Within WC, Ga₃AlCa [I-4m2] is found to have a theoretical band gap E_g of 0.00 eV.
Within r²SCAN, Pb2MnTeO6 [Fm-3m] (on the lattice of Ba2MnTeO6) (remark: without LO-TO splitting) is found to have a highest phonon wavenumber at q = 0 (without LO–TO splitting) of 659 cm⁻¹.
Within PBEsol+DMFT, Ga₂Cu₄PtNi₅ [C2/m] is found to have a largest screened d-shell local moment in the paramagnetic phase of 0.120 Bohr magnetons, a max. d-shell μ_inst of 0.985 Bohr magnetons and a mass enhancement m*/m of 1.447.
Within HSE06, L12 PtNi3 [Pm-3m] is found to have a total magnetic moment per atom of 0.71 μB/atom. As measured, PtNi3 (Pm-3m) has a saturation moment per atom of 0.38 μB (Cu3Au type (L1_2), ordered, annealed, ordered; extrapolated to 0 K).
Within HSE06, K₂CsOI [P4/mmm] is found to have a V/N of 34.2 Å^3/atom.
Au₃Pt₂ [R-3m] (biaxially strained by +2% in the (0001) plane) was studied in r²SCAN, where its electronic density of states near the Fermi level (within about 0.2 eV) equals 0.456 states/eV per atom and its average of the two in-plane principal stresses (tension taken as positive) equals 4.212 GPa.
Rh2ZnIn [P4/mmm] was studied in HSE06, where its heat of formation equals -0.64 eV atom⁻¹.
Within PET-OMat-S (machine-learned potential), Sn₃Zn₅Se₈ [R-3m] (remark: without LO-TO splitting) is found to have a highest phonon wavenumber at q = 0 (without LO–TO splitting) of 165 cm⁻¹.
NbZrN₂ [P-6] was studied in PBEsol, where its heat of formation equals -1.47 eV atom⁻¹.
AlCsSeS [Ama2] was studied in rev-vdW-DF2, where its electron effective mass m* equals 0.33 m_e.
Within r²SCAN, V₄W₂C₅Si [P3m1] is found to have an electronic density of states near the Fermi level (within about 0.4 eV) of 0.609 states/eV per atom.
LaSc2Ga3 [P4/mmm] (-0.8% biaxial strain in the (001) plane) was studied in PBEsol (remark: without LO-TO splitting), where its highest phonon wavenumber at q = 0 (without LO–TO splitting) equals 228 cm⁻¹.
GaCo₃Mg₂ [R-3m] (biaxially strained by -2% in the (0001) plane) was studied in PBEsol+SOC, where its total magnetic moment per atom equals 0.62 μB/atom.
Li₂KSbS₄ [I-42m] was studied in PBEsol, where its average high-frequency dielectric constant equals 4.720, its directionally averaged long-wavelength refractive index equals 2.172 and its signed birefringence (n_ε − n_ω) equals -0.010.
Ti₃SeS₅ [P31m] was studied in rVV10, where its electronic density of states near the Fermi level (within about 0.4 eV) equals 0.289 states/eV per atom, its VRH shear modulus G equals 25.90 GPa, its E_Hill equals 64.06 GPa, its largest normal-mode wavenumber at the simulation cell's Brillouin-zone center equals 341.9 cm⁻¹, its mixing energy relative to TiSe₂ and TiS₂ in the P-3m1 structure equals 0.452 meV/atom and its Hill-averaged Poisson ratio equals 0.237.
K₃ClBr₂ [P-3m1] was studied in PBEsol, where its heat of formation equals -1.89 eV atom⁻¹.
Within HSE06, Hg₂ZrHf [P4mm] is found to have an electronic density of states near the Fermi level (within about 0.2 eV) of 0.736 states/eV per atom and an average Fermi velocity of 4.287 10⁵ m/s.
Within r²SCAN, AuBO₂ [Cc] (with the lattice vectors of AgBO₂) (remark: doubtful) is found to have a static dielectric constant ε_0 of 5.7.
ScHf₂N [P6₃/mmc] (uniaxial strain ε = +1.2% along [11-20]) was studied in PBEsol, where its wavenumber of the lowest-lying optical phonon at the Brillouin zone centre (negative if imaginary) equals 36.83 cm⁻¹.
Within SCAN+rVV10, Al₇P₂As₂Sb₃ [I-4m2] is found to have a heat of formation of -0.40 eV atom⁻¹.
GeTiO₄ [Cc] was studied in PBEsol (remark: without LO-TO splitting), where its highest phonon wavenumber at q = 0 (without LO–TO splitting) equals 1003 cm⁻¹.
Within rVV10, Sn₃S₅Se [P3m1] (remark: doubtful: it relaxed to a cell whose proportions differ from the given one's by over 8%) is found to have a wavenumber of the lowest-lying optical phonon at the Brillouin zone centre (negative if imaginary) of -85.92 cm⁻¹.
Ga₄LuN₅ [I4/m] was studied in r2SCAN+D3(BJ)-ATM, where its electron effective mass m* equals 0.27 m_e.
Sn₂CdPbTe₄ [P2/m] was studied in BEEF-vdW, where its bulk modulus B equals 37 GPa.